First-principles data

rock-salt magnesium selenide / WC (remark: doubtful: it includes the strain energy of another functional's geometry) / ΔE relative to the NiAs-type structure -11.12 meV atom⁻¹